Computed values

| crystal | symmetry | method | remark | ΔEf [eV atom⁻¹] |
|---|---|---|---|---|
| La4Zr3ScBi2Sb2 | C2 | PET-OMat-S (machine-learned potential) | - | -0.71 |
| PtCo5MoTa | P1, triclinic | PET-OMat-S (machine-learned potential) | - | -0.21 |
| Tl2S2Te | Cmc21 | LDA | doubtful: it includes the strain energy of another functional's geometry | -0.19 |
| Sn2PdMg2 | I41/amd, tetragonal | MACE-MPA-0 (machine-learned potential) | - | -0.40 |
| Hf6YLa7 | Amm2, orthorhombic | GGA-PBEsol | - | 0.15 |
| Ba2Pd6CuP | R-3m | LDA | doubtful: it includes the strain energy of another functional's geometry | -0.48 |
| AgMgP | F-43m, cubic | PET-OMat-S (machine-learned potential) | - | -0.35 |
| CuCo3Nb2 | Ama2, orthorhombic | MACE-MPA-0 (machine-learned potential) | - | -0.10 |
| In2Ti6N | Fm-3m, cubic | r²SCAN | - | -0.62 |
| Cu2NiCo | R3m, rhombohedral | GGA-PBEsol | - | 0.05 |
| CuAgScY | F-43m, cubic | LDA | doubtful: it includes the strain energy of another functional's geometry | -0.21 |
| InAl2B2As5 | R3m | HSE | doubtful: it includes the strain energy of another functional's geometry | -0.07 |
| NiSr2F6 | P-3m1, trigonal | GGA-PBEsol | - | -3.12 |
| Zn3Cd3Te4Se2 | Cm, monoclinic | GGA-PBEsol | - | -0.43 |
| CdNa2Br4 | Cmmm, orthorhombic | r²SCAN | - | -1.60 |
| NbTi3C2N2 | R3m, rhombohedral | PET-MAD-S 1.6 (machine-learned potential) | - | -1.39 |